Calculated properties

formula; symmetry; functional; result
orthorhombic Hf1 La2 Pt2 Sc1; Ibam; r2SCAN meta-GGA; "electrons per atom (filled shells, Hf 5d) 2.9; band centre from the Fermi level (filled shells, Hf 5d) -2.47 eV; electrons per atom (filled shells, Pt 5d) 8.8; band centre from the Fermi level (filled shells, Pt 5d) -3.85 eV"
hexagonal Au1 Cu6 Pd1; P6̄m2; r2SCAN meta-GGA; "electrons per atom (filled shells, Pd 4d) 9.5; band centre from the Fermi level (filled shells, Pd 4d) -2.97 eV; electrons per atom (filled shells, Cu 3d) 9.8; band centre from the Fermi level (filled shells, Cu 3d) -2.65 eV; electrons per atom (filled shells, Au 5d) 9.7; band centre from the Fermi level (filled shells, Au 5d) -5.24 eV"
triclinic C₁₂H₆N₄O₂S; P1̄; r2SCAN+rVV10; "electrons per atom (filled shells, N 2p) 3.6; band centre from the valence band top (filled shells, N 2p) -3.44 eV; electrons per atom (filled shells, S 3p) 1.5; band centre from the valence band top (filled shells, S 3p) -7.49 eV"
CrPd12In3; P4/mmm; r2SCAN meta-GGA; "electrons per atom (filled shells, Cr 3d) 4.8; band centre from the Fermi level (filled shells, Cr 3d) -1.84 eV; electrons per atom (filled shells, Pd 4d) 9.3; band centre from the Fermi level (filled shells, Pd 4d) -2.57 eV; electrons per atom (filled shells, In 5s) 1.1; band centre from the Fermi level (filled shells, In 5s) -5.99 eV"
tetragonal B2 Cr1 Mo1; I4₁md; r2SCAN meta-GGA; "electrons per atom (filled shells, Mo 4d) 5.1; band centre from the Fermi level (filled shells, Mo 4d) -3.79 eV; electrons per atom (filled shells, Cr 3d) 5.1; band centre from the Fermi level (filled shells, Cr 3d) -2.70 eV; electrons per atom (filled shells, B 2p) 2.5; band centre from the Fermi level (filled shells, B 2p) -5.27 eV"
tetragonal Bi2 Ge1 La4; I4̄2d; r2SCAN+rVV10; "electrons per atom (filled shells, La 5d) 2.1; band centre from the Fermi level (filled shells, La 5d) -1.98 eV; electrons per atom (filled shells, La 4f) 0.1; band centre from the Fermi level (filled shells, La 4f) -1.50 eV; electrons per atom (filled shells, Ge 4s) 1.4; band centre from the Fermi level (filled shells, Ge 4s) -7.84 eV"
monoclinic Au1 Cu2 F6; C2/c; r2SCAN+U; "electrons per atom (filled shells, Cu 3d) 9.1; band centre from the valence band top (filled shells, Cu 3d) -4.00 eV; electrons per atom (filled shells, Au 5d) 9.1; band centre from the valence band top (filled shells, Au 5d) -2.36 eV; electrons per atom (filled shells, F 2p) 5.7; band centre from the valence band top (filled shells, F 2p) -4.22 eV"
monoclinic O12 P3 Th2 Tl1; C2/c; r2SCAN meta-GGA; "electrons per atom (filled shells, Tl 6s) 1.9; band centre from the valence band top (filled shells, Tl 6s) -1.73 eV; electrons per atom (filled shells, Tl 6p) 0.4; band centre from the valence band top (filled shells, Tl 6p) -3.00 eV; electrons per atom (filled shells, Th 6d) 1.3; band centre from the valence band top (filled shells, Th 6d) -3.99 eV"
tetragonal K1 La5 Te8; I4̄; r2SCAN+rVV10; "electrons per atom (filled shells, K 3p) 6.0; band centre from the valence band top (filled shells, K 3p) -13.44 eV; electrons per atom (filled shells, La 5d) 1.9; electrons per atom (filled shells, La 4f) 0.2; band centre from the valence band top (filled shells, La 4f) -1.10 eV; electrons per atom (filled shells, Te 5s) 1.7"
trigonal I6 Li2 O18 Pd1; P3; r2SCAN meta-GGA; "electrons per atom (filled shells, Pd 4d) 7.9; band centre from the valence band top (filled shells, Pd 4d) -3.76 eV; electrons per atom (filled shells, I 5p) 2.2; band centre from the valence band top (filled shells, I 5p) -5.06 eV; electrons per atom (filled shells, O 2p) 4.9; band centre from the valence band top (filled shells, O 2p) -2.46 eV"
orthorhombic B4 Ru5 Sc2; Pbam; r2SCAN meta-GGA; "electrons per atom (filled shells, Sc 3d) 1.8; band centre from the Fermi level (filled shells, Sc 3d) -3.12 eV; electrons per atom (filled shells, Ru 4d) 7.2; band centre from the Fermi level (filled shells, Ru 4d) -3.49 eV; electrons per atom (filled shells, B 2p) 2.4; band centre from the Fermi level (filled shells, B 2p) -4.83 eV"
orthorhombic Ca2 Cu1 Rh2 Si3; Amm2; r2SCAN meta-GGA; "electrons per atom (filled shells, Rh 4d) 8.5; band centre from the Fermi level (filled shells, Rh 4d) -3.36 eV; electrons per atom (filled shells, Cu 3d) 9.8; band centre from the Fermi level (filled shells, Cu 3d) -3.54 eV; electrons per atom (filled shells, Si 3p) 3.3; band centre from the Fermi level (filled shells, Si 3p) -3.27 eV"
hexagonal Ba3 Ga3 Sr1; P6₃/mmc; r2SCAN meta-GGA; "electrons per atom (filled shells, Ba 5p) 5.9; band centre from the Fermi level (filled shells, Ba 5p) -14.11 eV; electrons per atom (filled shells, Ga 4s) 1.4; band centre from the Fermi level (filled shells, Ga 4s) -5.71 eV; electrons per atom (filled shells, Ga 4p) 3.0; band centre from the Fermi level (filled shells, Ga 4p) -1.39 eV"
monoclinic C₁₃H₁₅Cl₂NO; P2₁; r2SCAN+rVV10; "electrons per atom (filled shells, N 2p) 3.8; band centre from the valence band top (filled shells, N 2p) -5.27 eV; electrons per atom (filled shells, Cl 3p) 5.1; band centre from the valence band top (filled shells, Cl 3p) -3.17 eV"
monoclinic Bi1 Ce2 S6 Tl3; C2/m; r2SCAN+rVV10; "electrons per atom (filled shells, Bi 6s) 1.9; band centre from the valence band top (filled shells, Bi 6s) -11.14 eV; electrons per atom (filled shells, Bi 6p) 2.1; electrons per atom (filled shells, S 3p) 4.6; band centre from the valence band top (filled shells, S 3p) -3.22 eV"
rhombohedral Br1 Cl4 Pu1 Tl2; R3̄m; r2SCAN+rVV10; "electrons per atom (filled shells, Tl 6s) 2.0; band centre from the valence band top (filled shells, Tl 6s) -4.05 eV; electrons per atom (filled shells, Tl 6p) 0.7; electrons per atom (filled shells, Pu 6d) 1.7; electrons per atom (filled shells, Pu 5f) 5.3; band centre from the valence band top (filled shells, Pu 5f) -0.67 eV"
cubic Al3 C1 Nb3; Fd3̄m; r2SCAN meta-GGA; "electrons per atom (filled shells, Nb 4d) 4.2; band centre from the Fermi level (filled shells, Nb 4d) -2.65 eV; electrons per atom (filled shells, Al 3p) 2.2; band centre from the Fermi level (filled shells, Al 3p) -3.97 eV; electrons per atom (filled shells, C 2p) 3.2; band centre from the Fermi level (filled shells, C 2p) -4.01 eV"
La6Sb3AsSe2; C2/m; r2SCAN+rVV10; "electrons per atom (filled shells, La 5d) 2.0; electrons per atom (filled shells, La 4f) 0.2; band centre from the Fermi level (filled shells, La 4f) -2.04 eV; electrons per atom (filled shells, Sb 5s) 1.5; band centre from the Fermi level (filled shells, Sb 5s) -9.08 eV; electrons per atom (filled shells, Sb 5p) 3.7"
orthorhombic Ir1 Ni1 Pu1; Imma; r2SCAN meta-GGA; "electrons per atom (filled shells, Pu 6d) 2.6; band centre from the Fermi level (filled shells, Pu 6d) -3.25 eV; electrons per atom (filled shells, Pu 5f) 5.3; band centre from the Fermi level (filled shells, Pu 5f) -1.12 eV; electrons per atom (filled shells, Ni 3d) 8.8; band centre from the Fermi level (filled shells, Ni 3d) -1.93 eV"
rhombohedral B2 O6 Pu1 Sr1; R3̄; r2SCAN+U; "electrons per atom (filled shells, Pu 6d) 1.4; band centre from the valence band top (filled shells, Pu 6d) -3.83 eV; electrons per atom (filled shells, Pu 5f) 4.7; band centre from the valence band top (filled shells, Pu 5f) -1.25 eV; electrons per atom (filled shells, B 2p) 1.0; band centre from the valence band top (filled shells, B 2p) -4.62 eV"
orthorhombic Ir1 Sb1 Te1; Pca2₁; r2SCAN meta-GGA; "electrons per atom (filled shells, Ir 5d) 8.1; band centre from the valence band top (filled shells, Ir 5d) -2.51 eV; electrons per atom (filled shells, Sb 5s) 1.7; band centre from the valence band top (filled shells, Sb 5s) -9.18 eV; electrons per atom (filled shells, Sb 5p) 3.2; band centre from the valence band top (filled shells, Sb 5p) -3.21 eV"
tetragonal Ir3 La2 Rh1 Si4; P4̄m2; r2SCAN meta-GGA; "electrons per atom (filled shells, Ir 5d) 8.0; band centre from the Fermi level (filled shells, Ir 5d) -3.77 eV; electrons per atom (filled shells, Si 3p) 2.7; band centre from the Fermi level (filled shells, Si 3p) -4.21 eV"
tetragonal Pt3 Si4 Ta1 Y2; P4̄m2; r2SCAN meta-GGA; "electrons per atom (filled shells, Si 3p) 2.9; band centre from the Fermi level (filled shells, Si 3p) -4.14 eV"
Gd2Pd2O5; P42/m; r2SCAN meta-GGA; "electrons per atom (filled shells, O 2p) 4.9; band centre from the valence band top (filled shells, O 2p) -3.51 eV"